{"formula": "LiSbMn₂O₆", "sg": "P4mm, tetragonal", "xc": "r2SCAN meta-GGA", "total magnetic moment per atom [μ_B/atom]": 0.60}
{"formula": "In2AsSb", "sg": "P-4m2", "xc": "MACE-MPA-0 (machine-learned potential)", "formation enthalpy [eV atom⁻¹]": -0.17}
{"formula": "YAl₄N₅", "sg": "C2/m, monoclinic", "xc": "DFT (PBEsol)", "atomic volume [Å³/atom]": 9.7}
{"formula": "Sn3GeS8", "case": "sheet, +1% uniaxial strain along a shortest lattice vector", "xc": "DFT (PBE)", "average electron effective mass [m0]": 0.41}
{"formula": "KHfPBr₂", "sg": "P6̄m2, hexagonal", "xc": "PET-MAD-S 1.6 (machine-learned potential)", "G_VRH [GPa]": 10.57, "E_VRH [GPa]": 29.24, "elastic stiffness c11 [GPa]": 66.51, "elastic stiffness c12 [GPa]": 61.09, "elastic stiffness c13 [GPa]": 16.46, "elastic stiffness c33 [GPa]": 66.35}
{"formula": "SrCa₆Pb", "sg": "P4/mmm, tetragonal", "xc": "SevenNet-0 (machine-learned potential)", "atomic volume [Å³/atom]": 39.1}
{"formula": "Ta₂PdS₆", "case": "two-dimensional crystal, +0.8% biaxial strain in its plane", "xc": "DFT-LDA", "vacuum work function [eV]": 5.74}
{"formula": "strontium dioxide (SrO₂)", "sg": "I4/mmm, tetragonal", "xc": "r2SCAN meta-GGA", "directional harmonic mean hole mass ⟨1/mh*⟩⁻¹ [m0]": 2.348}